DFT results

Compound, Symmetry, System, experimental value, Theory, Remark, Result
Ti6Fe7, I4/mmm, -, -, DFT (r2SCAN), the magnetic order is undecided, magnetic moment per atom 0.28 Bohr magnetons per atom
Sc4Sb4SeS11, P1, -, -, r2SCANh, -, magnetic moment per atom 0.00 Bohr magnetons per atom
orthorhombic magnesium silicon nitride, -, -, -, r2SCANh, -, high-frequency dielectric constant ε∞ 3.97; wavenumber of the lowest optical phonon at the Γ point 226 cm^-1; wavenumber of the highest vibrational mode at the Brillouin zone center with TO–LO splitting 1051 cm^-1
IrY2O6, P21/c, -, -, hybrid DFT (HSE06), -, calculated Eg 1.83 eV
CaCr2O7, P21, -, -, DFT (r2SCAN), -, shear modulus 8 GPa; E 21 GPa
Ti2CuC, P63/mmc, -, -, DFT (r2SCAN), -, E_f -0.46 eV/atom
Cu3Mg, P63/mmc, -, -, DFT (r2SCAN), -, magnetic moment per atom 0.00 Bohr magnetons per atom
AlOs3Sc2, P63/mmc, -, -, DFT (r2SCAN), -, Allen-Dynes logarithmic average frequency ωln calculated with the r2SCAN functional 10.6 meV; clean-limit London penetration depth (r2SCAN) 80 nm; ξ_clean 25 nm; relative width of the superconducting gap distribution on the Fermi surface (r2SCAN functional) 50 %; electron–phonon coupling constant times mean square phonon energy in r2SCAN 183 meV²
Al2SiO5, Imm2, -, -, DFT (r2SCAN), -, ion-clamped dielectric constant (r²SCAN) 2.93
Al6Zn8Cu3Ca2, Cmcm, -, -, DFT (r2SCAN), -, shear modulus 64 GPa; E 154 GPa
SnTiS4, P-3m1, -, -, r2SCAN+rVV10, -, shear modulus 25 GPa; E 62 GPa
HfTi2GeO8, I-42m, -, -, DFT (r2SCAN), -, magnetic moment per atom 0.00 Bohr magnetons per atom
HfCa6S8, Fm-3m, -, -, hybrid DFT (HSE06), -, E_f -2.23 eV/atom
Cr3Te5, Pm-3m, -, -, SCAN, -, mean atomic volume 25.6 Å³/atom
NbTiHgLiO6, Pc, -, -, hybrid DFT (HSE06), -, calculated Eg 3.49 eV
LiHoMgWN4, I-4, -, -, DFT (r2SCAN), -, bulk modulus B 93 GPa
BeAlAsTe, R3m, "temperature: 300, mass of: Al, mass: 9.0", -, "Boltzmann equation in r2SCAN, with Al's mass set to 9", -, "wave-like tunneling fraction of the lattice thermal conductivity at 300 K from the Boltzmann transport equation in r2SCAN with the mass of one element altered 0.11 %; four-phonon contribution to the total scattering rate of heat-carrying phonons at 300 K with one element's mass modified (BTE, r2SCAN) 10.9 %; κ-weighted median phonon MFP at 300 K with mass substitution on one element (Boltzmann transport, r2SCAN meta-GGA) 203.2 nm; lattice thermal conductivity along the a axis at 300 K from the Boltzmann transport equation in r2SCAN with the atomic mass of one element changed 72.35 W m-1 K-1; κl,b (300 K, BTE, r2SCAN, mass substitution on one element) 72.35 W m-1 K-1; κL along c at 300 K (r2SCAN BTE, mass of one atomic species changed) 48.10 W m-1 K-1"
Ta2InSe4, R-3m, -, -, DFT (r2SCAN), -, D_calc 7.97 g/cc; decomposition energy (negative if stable) 14 meV/atom; cohesion energy 4.87 eV/atom; electronic density of states at the Fermi level N(EF) 0.63 per eV per atom
Be5Ge2Si3N10, P-4m2, -, -, hybrid DFT (HSE06), -, calculated Eg (direct) 4.65 eV; calculated energy gap including spin-orbit interaction 4.59 eV; D_calc 4.01 g/cc; decomposition energy (negative if stable) 17 meV/atom
Be7Pd2Li2B, R3m, -, -, DFT (r2SCAN), -, mean atomic volume 9.1 Å³/atom
Ir3CuO8, Cmmm, -, -, DFT (r2SCAN), -, D_calc 10.19 g/cc; cohesion energy 4.87 eV/atom; electronic density of states at the Fermi level N(EF) 0.521 per eV per atom
thallium monosulfide, P63/mmc, -, "TlS (TlSe type (TlS I), I4/mcm): bulk modulus = 29 GPa (polycrystal, 298 K, high-pressure X-ray diffraction)", r2SCAN+rVV10, -, bulk modulus B 30 GPa
aluminum antimonate, Cmmm, temperature: 300, -, Boltzmann equation in r2SCAN, -, "directionally averaged lattice thermal conductivity κL at 300 K from the r2SCAN phonon BTE 43.95 W m-1 K-1; lattice thermal conductivity along the least conductive direction at 300 K (BTE, r2SCAN) 27.74 W m-1 K-1; ratio of maximum to minimum directional lattice thermal conductivity at 300 K from the Boltzmann transport equation with the r2SCAN functional 2.11; average phonon linewidth-to-frequency ratio at 300 K from the Boltzmann transport equation with r2SCAN 0.76 %; fractional contribution of intermode tunnelling to κph at T = 300 K from the phonon Boltzmann equation in r2SCAN 0.62 %"
HgBiBaKO6, F-43m, -, -, DFT (r2SCAN), -, calculated Eg 0.00 eV